First-principles data

Q: What does HSE06 on r2SCAN geometries give for the recoil ejection of HfF from the surface of amorphous HfO2 surface with 6.7 nm⁻² OH, modified by OH→F replacement at 6.7 nm⁻² (HfF (bridging ligands included) kicked normal to and out of the surface, 4 Hf-O, 2 Hf-F and 1 F-Hf bonds to the surface, Hf lying 3.49 Å below the top atom, 1.19 nm² lateral cell, 0 K) (remark: not checked against measurements; a learned potential made the glass)?
A: The single-point removal energy of neutral HfF with no geometry optimization is 21.65 eV.

Q: What does HSE06 on r2SCAN geometries give for the recoil ejection of OH from the surface of HCl-modified α-quartz SiO2(0001) (initially bare, siloxane-bridged, 3.5 HCl/nm²) (center-of-mass impulse on OH along the outward normal, with its O atom 0.72 Å below the highest atom and 1 O-Si bond to the substrate, cell area 1.44 nm², T = 0 K) (remark: not checked against measurements)?
A: The single-point removal energy of neutral OH with no geometry optimization is 5.88 eV.

Task: estimate the RPBE on r2SCAN geometries result for the recoil ejection of I from the surface of dimerized Si(100) (2×1) carrying 6.8 I atoms/nm² on former H sites of an adlayer of one H per dimer atom (primary knock-on atom I in the topmost position, 1 I–Si bond to the slab, directed along the normal toward vacuum, 1.18 nm² cell, 0 K) (remark: the same calculation in r2SCAN missed its lab check on differences between elements' cohesive energies).
Answer: energy required to fully detach neutral I without re-optimisation of any atomic positions 2.28 eV

Task: estimate the r2SCAN+rVV10 on r2SCAN geometries result for the recoil ejection of Br from the surface of a-Al2O3 with OH (reconstructed), OH → Br at 0.9 nm⁻² (Br recoil perpendicular to and away from the surface, site 0.55 Å below the outermost atom, 1 Br–Al surface bond, cell area 1.11 nm², 0 K) (remark: not checked against measurements; a learned potential made the glass).
Answer: energy required to fully detach neutral Br without re-optimisation of any atomic positions 5.17 eV

Task: estimate the PBEsol on r2SCAN geometries result for the recoil ejection of SiF from the surface of initially bare β-Si3N4(10-10), then modified (added HF: 0.8 per nm²) (entire SiF fragment knocked perpendicularly away from the surface, initially held by 3 Si–N bonds with its Si atom 1.58 Å lower than the highest atom, lateral cell area 1.32 nm², 0 K) (remark: not checked against measurements).
Answer: single-point removal energy of neutral SiF with no geometry optimization 12.33 eV

Q: What does DFT (r2SCAN) give for the recoil ejection of AlBr from the surface of Br/Al(110) at a coverage of 4.4 atoms/nm² (whole AlBr group kicked along the outward surface normal, 7 Al–Al bonds to the surface, group's Al atom 2.31 Å below the topmost atom, 0.90 nm² cell, 0 K) (remark: this method missed its lab check on differences between elements' cohesive energies)?
A: The single-point removal energy of neutral AlBr with no geometry optimization is 2.52 eV.

Task: estimate the DFT (r2SCAN) result for the recoil ejection of N from the surface of TiN(111), with a full layer of O in the places of the next N (PKA: N with 6 N–Ti bonds to the surface, depth from topmost atom: 2.18 Å, direction: outward normal, cell: 0.93 nm², temperature: 0 K) (remark: not checked against measurements).
Answer: energy required to fully detach neutral N without re-optimisation of any atomic positions 8.16 eV

Q: What does RPBE on r2SCAN geometries give for the recoil ejection of Mg from the surface of (100) face of MgO with no adsorbed species (θ = 25° from the outward normal, φ random over open azimuths, Mg with 5 Mg-O surface bonds sitting 0.04 Å beneath the highest atom, 1.41 nm² cell, T = 0 K) (remark: not checked against measurements)?
A: The energy required to fully detach neutral Mg without re-optimisation of any atomic positions is 9.47 eV.